Simulation summary

ZrWSi [Ima2] | PBEsol | formation energy from the elements: -0.47 eV/atom
Bi₃Se₄ [R-3m], freestanding sheet, 1 layer thick | PBE+D4 (remark: doubtful: it includes the strain energy of another functional's geometry) | formation energy from the elements: -0.27 eV/atom